DFT results

β-Si₃N₄, Ta interstitial, charge 0, spin 1/2, about S6 symmetry, nucleus: Ta with 6 N at 2.44 Å and 6 Si at 2.76 Å, part of the defect and with the most spin by DD-PBE0 on HSE06 geometries (remark: transition-metal guests' couplings missed their lab check; much of the isotropic part may be the PAW potential's error; the PAW potential made test molecules' isotropic parts too large; the orbital term is left out, and may be large; the isotropic part lacks core polarization) -> ¹⁸¹Ta isotropic hyperfine constant a 1745 MHz
monoclinic HfO₂, Ta-for-Hf substitution, charge -1, spin 1, about C1 symmetry, nucleus: Ta with 7 O at 2.10 to 2.26 Å, part of the defect and with the most spin by HSE06 (remark: transition-metal guests' couplings missed their lab check; much of the isotropic part may be the PAW potential's error; the PAW potential made test molecules' isotropic parts too large; the orbital term is left out, and may be large; the isotropic part lacks core polarization; in a test radical the isotropic part was over 25% off the all-electron value) -> ¹⁸¹Ta isotropic hyperfine constant a -431 MHz